Computed values

Q: What does rev-vdW-DF2 give for ReMo3S8 [P-6m2] (uniaxial strain ∥ [11-20]: +1%)?
A: The calculated energy band gap is 0.0 eV.

Q: What does r2SCAN meta-GGA give for SbGa3N2AsP [Cm]?
A: The calculated energy band gap is 0.0 eV.

Task: estimate the HSE06@PBE result for LiCa4GaAs4 [Cm] (+0.8% uniaxial strain along [001]).
Answer: calculated energy band gap 0.8 eV

Q: What does revTPSS give for NbSiC2 [P3m1]?
A: The calculated energy band gap is 0.0 eV.